First-principles data

Formula	Symmetry	Case	Method	Density of states within about 0.2 eV of the Fermi level [states/eV per atom]	Spin polarisation near the Fermi level [%]	Largest spin moment on one atom [μB]	Energy relative to the unstrained cell [meV/atom]	Mean in-plane stress, positive in tension [GPa]
S2Se2SnV	Pm, monoclinic	+4.5% (100) biaxial strain, out-of-plane dimension fixed	rev-vdW-DF2	0.494	20.46	0.635	33.44	5.040